crystal	symmetry	system	method	remark	result
α-cristobalite SiO₂ cut along the (101) plane and hydroxylated to 4.9 Q³ Si–OH groups per nm²	-	etch step (*O)3SiF + HBr(g) → (*O)2SiBrF + *OH (HBr breaking the Si-O back bond), cell area 1.63 nm²	HSE06-D3(BJ)//r2SCAN+rVV10	r2SCAN+rVV10 missed its lab check on barriers	ΔE‡ relative to the adsorbed reactants 1.38 eV; saddle-point energy relative to the separated-reactant asymptote 1.02 eV; reverse activation energy 0.19 eV
dissociation of adsorbed CH₂CH into adsorbed C₂H₂ and H on Cu(111)	-	-	rev-vdW-DF2	this method missed its lab check	forward barrier Ea,fwd, referenced to the adsorbed reactant 0.83 eV
SrNi5P3	Cmcm	r2SCAN structure, axes a < c < b	PBEsol + Boltzmann transport with a constant mean free path	the same calculation in r2SCAN missed its lab check; a component's sign depends on the scattering that is assumed	ordinary Hall coefficient for B ∥ a and ωcτ ≪ 1 at 295 K (RH < 0 for electrons) -0.016 ×10⁻¹⁰ m³/C; ordinary Hall coefficient R0 at 295 K in a weak field parallel to b (negative for electron-like carriers) -0.701 ×10⁻¹⁰ m³/C; low-field ordinary RH (295 K, H ∥ c) 2.06 ×10⁻¹⁰ m³/C; directional mean of the ordinary Hall coefficient for ωcτ ≪ 1 at 295 K (RH < 0 for electrons) 0.447 ×10⁻¹⁰ m³/C
loss of one H atom from adsorbed C₂H₅ to the surface, forming C₂H₄* and H*, on Si-terminated TaSi₂(101̄2)	-	-	r2SCAN+rVV10//rev-vdW-DF2	the same calculation in rev-vdW-DF2 missed its lab check	forward barrier Ea,fwd, referenced to the adsorbed reactant 1.18 eV